When Mg at the Cu(111)/C-terminated 3C-SiC($\bar{1}$$\bar{1}$$\bar{1}$) coincidence interface (lowest-energy site, one solute atom per 0.72 nm², 13:9 surface unit cell match, twist angle 13.9°, SiC strain -1.4% and -1.4%) is calculated with r2SCAN (remark: an idealized interface, with no sites tried inside the SiC), the minimum Mg-C distance from the solute is 2.26 Å, the minimum Mg-Cu distance from the solute is 2.50 Å, the minimum Mg-Si distance from the solute is 2.72 Å, the net Bader charge of the Mg solute is 1.65 e and the atomic volume of the Mg solute (Voronoi) is 11.7 Å^3.